We ran DFT-r2SCAN on SrB2Se4 (space group P21/c) and found that its D$_{calc}$ is 4.51 g/cm3, its E$_{compound}$ − E$_{competing}$ phases is 20 meV/atom and its cohesive energy is 4.28 eV per atom.
We ran DFT-r2SCAN on CsTa12W14Sb4 (space group P4/mmm) and found that its volume is 20 Å3/atom.
When the (0001) surface of KNb8O14 (space group P-3m1) is calculated with the study of adsorption in HSE06 (starting from r2SCAN's structures), the energy of adsorption of NH$_{3}$ from the Heyd–Scuseria–Ernzerhof (HSE06) functional is -1.15 eV.
We ran a search for hops corrected in HSE06 (with a learned potential, which alone relaxed some or all structures) on Mg16Se13S3 (space group P63/mmc) (ion: Mg, by: vacancy, directions: 1) and found that its HSE06 hybrid-functional diffusion barrier of magnesium vacancies along the easiest route is 0.16 eV.